At the LDA level, nitrogen substituting for oxygen (NO) (site 1 of 7) in monoclinic Al₂Ti₂GeO₉ (space group C2/m) (1 out of 18) (remark: doubtful: it includes the strain energy of another functional's geometry) shows a substitution energy of 4.56 eV.
According to HSEsol, a (110) slab of tetragonal VPt₈ (space group I4/mmm) (film thickness 11.7 Å) has a N(E) within ~0.2 eV of EF of 0.777 states/eV per atom.
At the r²SCAN+rVV10 level, monoclinic PtTa₂Te₅Se (space group Cm) shows a crystal density of 8.768 g/cc, a mean NN distance of 2.664 Å, a lattice parameter a of 13.67 Å, a lattice constant b of 3.558 Å, a length of lattice vector c of 11.21 Å and a conventional-cell β of 117.7 °.
According to PET-OMat-S (machine-learned potential), nickel substituting for gold (NiAu) (next to 6 Au and 6 Pd) in trigonal Pd₂Au₇ (space group P3̄1m) (1 out of 21) has a substitution energy of 0.55 eV.
According to vdW-DF-C09, trigonal ordered Sn₀.₄₃₇₅Ge₀.₅₆₂₅ (space group P3m1) has a computed energy gap between occupied and unoccupied states of 0.000 eV.
According to r²SCAN+D3(BJ), W2Mo3S6Se4 (space group Cm) has a mean bond length at the Mo site for 6-fold coordination of 2.465 Å.
According to HSE06, tetragonal UNi₂P₂ (space group I4/mmm) has a N(E) within ~0.4 eV of EF of 0.352 states/eV per atom, a degree of spin polarisation around EF of 16.70 % and a maximum site-projected spin moment of 2.035 Bohr magnetons.
At the PBEsol level, monoclinic CoPd₂ (space group C2/m) shows a N(E) within ~0.2 eV of EF of 0.953 states/eV per atom, a degree of spin polarisation around EF of -71.04 % and a maximum site-projected spin moment of 2.030 Bohr magnetons.
According to r2SCAN, platinum substituting for gold (PtAu) (site 2 of 3) in monoclinic Au₃Cu (space group C2/m) (1 out of 24) has a N(E) within ~0.4 eV of EF of 0.281 states/eV per atom.
According to r2SCAN, iodine substituting for sulfur (IS) (site 3 of 3) in orthorhombic Cd₃S₂Te (space group Fdd2) (1 out of 8) has a computed largest spacing between adjacent energy levels near the Fermi level of 1.068 eV and a computed energy gap between occupied and unoccupied states of 0.000 eV.
At the HSE06 level, hexagonal BeY₃CrS₇ (space group P6₃) (remark: not the ground state) shows a computed largest spacing between adjacent energy levels near the Fermi level of 1.951 eV, a computed energy gap between occupied and unoccupied states of 1.951 eV and a maximum site-projected spin moment of 2.924 Bohr magnetons.
According to r2SCAN, tungsten substituting for antimony (WSb) in rhombohedral SnSb₂Te₄ (space group R3̄m) (1 out of 8) (remark: doubtful: it includes the strain energy of another functional's geometry) has a substitution energy of 1.55 eV.
According to r2SCAN, a neutral cobalt antisite on the arsenic site (CoAs) in triclinic CoBiAsO₅ (space group P1̄) (supercell of 32 atoms) has a computed largest spacing between adjacent energy levels near the Fermi level of 0.287 eV and a computed energy gap between occupied and unoccupied states of 0.000 eV.
According to r2SCAN, a (100) slab of orthorhombic VNbO₄ (space group Cmm2) (film thickness 9.9 Å) (remark: doubtful: the cell isn't fully relaxed) has a N(E) within ~0.2 eV of EF of 0.295 states/eV per atom, a degree of spin polarisation around EF of 98.17 % and a maximum site-projected spin moment of 1.935 Bohr magnetons.
According to PBEsol, a (110) slab of tetragonal Fe₄CoPd₂Ni (space group P4mm) (film thickness 7.5 Å) has a work function Φ of 4.75 eV.
According to BEEF-vdW, the (110) surface of VGaO3 (space group Cmcm) (9.0 Å film) (remark: not the ground state; doubtful: it includes the strain energy of another functional's geometry) has an E_surf of 1.02 J/m^2.
At the r2SCAN level, Ag3Hg2In3Te6Se2 (space group P1) shows an E_f of -0.35 eV/atom.
At the rMS-RPBEl level, trigonal IrCoPbO₆ (space group P312) shows a N(E) within ~0.4 eV of EF of 0.593 states/eV per atom.
At the HSE06 level, a (110) slab of tetragonal HfZr₃NbN₅ (space group I4mm) (film thickness 6.8 Å) shows a computed energy gap of 0.00 eV.
At the HSE06 level, a neutral niobium antisite on the antimony site (NbSb) (4-fold site) in orthorhombic ScNbCo₂Sb₂ (space group Pmn2₁) (supercell of 24 atoms) shows a computed largest spacing between adjacent energy levels near the Fermi level of 1.090 eV and a computed energy gap between occupied and unoccupied states of 1.090 eV.
According to HSE06, a (101̄0) slab of hexagonal Mg₃Y₃CuSi₂ (space group P6̄2m) (film thickness 6.2 Å) (remark: doubtful: it includes the strain energy of another functional's geometry) has an E_surf of 1.38 J/m^2.
At the r2SCAN level, cobalt substituting for zinc (CoZn) in tetragonal ordered Mg₀.₅Zn₀.₅Rh₂Ga (space group P4/mmm) (1 out of 4) shows a N(E) within ~0.4 eV of EF of 0.329 states/eV per atom, a degree of spin polarisation around EF of -9.56 %, a cell spin magnetic moment of 2.912 Bohr magnetons and a maximum site-projected spin moment of 2.284 Bohr magnetons.
According to r²SCAN+SOC, a (112̄0) slab of hexagonal FrZnAs (space group P6̄m2) (film thickness 4.2 Å) (remark: doubtful: it includes the strain energy of another functional's geometry) has an E_surf of 0.28 J/m^2.
According to LDA, arsenic substituting for oxygen (As_O) (4-fold site) in alpha-zinc orthovanadate (1 out of 16) (remark: doubtful: the moment doesn't fit the electron count, so bands are partly filled on this k-mesh) has a cell spin magnetic moment of 0.503 Bohr magnetons and a maximum site-projected spin moment of 0.270 Bohr magnetons.